Calculated properties

Task: estimate the SCAN+rVV10 result for a silver dopant on a rhodium site (site 1 of 2) in hexagonal SrRh2 in P63/mmc, hexagonal (dopant: Ag, 12.5%).
Answer: N(E) within ~0.4 eV of EF 0.931 states/eV per atom